Calculated properties

Crystal  Space group  Case  Functional  Remark  Result
V4Cr2Mn3  P-3m1  -  HSE06  -  density of states within about 0.4 eV of the Fermi level 0.420 states/eV per atom
Co5Pd3  P3m1  (11-20) surface, 6.5 Å film  PBEsol  -  surface energy 2.26 J/m²
CoAg<sub>2</sub>Cu  Pmm2  -  r2SCAN  doubtful: the cells may be in different spin or electronic states, so their differences needn't come from the stated change  density of states within about 0.4 eV of the Fermi level 0.458 states/eV per atom; spin polarisation near the Fermi level -39.88 %; largest spin moment on one atom 2.061 μB
NbSe2  P-6m2  Ir substituting for Nb (site 1 of 3), 1 in 12  OFR2  -  density of states within about 0.4 eV of the Fermi level 0.690 states/eV per atom
Cu<sub>4</sub>Zn<sub>2</sub>SiGeS<sub>8</sub>  Amm2  -  r2SCAN  -  hole mass (harmonic mean over directions) 0.506 m_e; energy of mixing from Cu2ZnGeS4 and Cu2ZnSiS4 in the I-42m structure 1.364 meV/atom
LaCuSe2  P21/c  Sb substituting for Se (3-fold site), 1 in 16  PBEsol  -  substitution energy 1.96 eV
Pt<sub>2</sub>GeSn  Pmmn  (0 0 1) facet, 13.7 Å thin film  v2-sregTM  doubtful  work function 4.52 eV
K<sub>3</sub>YB<sub>2</sub>O<sub>6</sub>  Pnnm  P at the O position (site 2 of 2), 1 in every 24 substituted  SevenNet-0 (machine-learned potential)  -  substitution energy 5.64 eV
La<sub>3</sub>Y<sub>6</sub>In<sub>9</sub>Bi<sub>2</sub>Te<sub>16</sub>  P1  dopants far apart  LDA  doubtful: it includes the strain energy of another functional's geometry  interaction energy of the pair (negative for attraction) 0.228 eV
Rb<sub>3</sub>PtH<sub>5</sub>  P4/mbm  neutral Rb self-interstitial, 36-site supercell, all Δμ = 0 relative to the elemental phases  PET-OMat-S (machine-learned potential)  -  formation energy 0.76 eV
LaPt<sub>2</sub>Si<sub>2</sub>  Fmmm  -  SevenNet-l3i5 (machine-learned potential)  -  elastic constant C44 49.92 GPa; Poisson's ratio (Hill average) 0.375; longitudinal speed of sound in a polycrystal 4.140 km/s; transverse speed of sound in a polycrystal 1.849 km/s; elastic Debye temperature 234.6 K
Ba<sub>3</sub>Cu<sub>2</sub>O<sub>5</sub>  -  (010) film, thickness: approx. 8 Å, indexing: ordered cell, substitution: Ca for outermost Ba  PBEsol  doubtful  work function 3.39 eV
LaAuZnAs<sub>2</sub>  P3m1  (11-20) facet, 4.3 Å thin film  r²SCAN+SOC  -  electron affinity 2.87 eV
ZrTaAg  P4/nmm  -  PET-OMat-S (machine-learned potential)  -  bulk modulus 120 GPa
ZrTiSi<sub>4</sub>  Pmma  (1 0 0) facet, 7.2 Å thin film  LDA  -  work function 4.58 eV
NbMoS2Se2  -  P substituting for S (next to 1 Mo and 2 Nb) in a sheet, 1 in 12  GFN1-xTB (tight binding)  -  density of states within about 0.4 eV of the Fermi level 0.613 states/eV per atom
RbAu<sub>3</sub>Se<sub>2</sub>  P-3m1  -  HSE06  -  shear modulus (Hill average) 3.74 GPa; Young's modulus (Hill average) 9.86 GPa; elastic constant C11 15.69 GPa; elastic constant C12 8.89 GPa; elastic constant C13 6.64 GPa; elastic constant C33 9.67 GPa
HfTaAg  P4/nmm  (0 0 1) facet, 9.6 Å thin film  PBEsol  -  calculated band gap 0.00 eV
Ba<sub>2</sub>CuO<sub>3</sub>  Immm  Ge at the Cu position, 1 in every 5 substituted  HSE06  -  density of states within about 0.4 eV of the Fermi level 0.048 states/eV per atom
Mo7RuN8  P3m1  F substituting for N (site 4 of 4), 1 in 16  r2SCAN  -  lattice constant a 5.724 Å; lattice constant c 5.728 Å; mean distance from the doped site to its 6 nearest neighbours 2.370 Å; change in volume per atom 1.441 %
HfZrAu<sub>2</sub>  P4mm  -  r2SCAN  -  elastic constant C33 212.8 GPa; elastic constant C44 81.34 GPa; Poisson's ratio (Hill average) 0.303; longitudinal speed of sound in a polycrystal 4.060 km/s; transverse speed of sound in a polycrystal 2.158 km/s; elastic Debye temperature 266.2 K
SrZnOTe  P6<sub>3</sub>mc  (11-20) facet, 8.3 Å thin film  HSE06  -  calculated smallest direct gap 3.342 eV
Al6PAs5  C2  neutral As vacancy (site 3 of 3), 48-atom cell  r2SCAN  -  calculated widest gap near the Fermi level 0.561 eV; calculated gap between filled and empty levels 0.441 eV
Mo<sub>2</sub>AlC  R3m  (11-20) facet, 4.5 Å thin film  r²SCAN+SOC  -  surface energy 2.56 J/m²
Ta<sub>3</sub>TiMo<sub>2</sub>Pt<sub>2</sub>  I4mm  -  HSE06  doubtful: the cell and its end members may not have kept one structure  energy of mixing from Ti2MoPt and Ta2MoPt in the P4/mmm structure -13.55 meV/atom
CsAcS<sub>2</sub>  R-3m  P at the S position, 1 in every 14 substituted  PBEsol  -  substitution energy 3.42 eV
Sr<sub>2</sub>Cu<sub>4</sub>GeAs<sub>3</sub>  C222  La at the Sr position, 1 in every 6 substituted  PBEsol  doubtful: it relaxed to a cell whose proportions differ from the given one's by over 8%  substitution energy -0.83 eV
SrBi<sub>2</sub>O<sub>6</sub>  P6<sub>3</sub>/mcm  neutral interstitial Li atom, 36 atoms/cell  r2SCAN  -  largest shift of a host atom 0.242 Å
orthorhombic indium monosulfide  Pnnm  Cr at the S position, 1 in every 16 substituted  PBEsol+DMFT  -  largest lasting moment of a d shell in the paramagnet 4.333 μB; largest instantaneous moment of a d shell 4.417 μB
diiron phosphide  Pnma  (0 0 1) facet, 12.9 Å thin film  PBEsol  -  surface energy 2.43 J/m²
AgCNTe  Pnnm  -  r2SCAN  -  volume 25.8 Å³ per atom
InAlN2  Pm  Si substituting for N (site 3 of 8), 1 in 16  r2SCAN  -  lattice constant a 7.932 Å; lattice constant b 3.365 Å; lattice constant c 8.076 Å; mean distance from the doped site to its 4 nearest neighbours 2.352 Å; change in volume per atom 4.820 %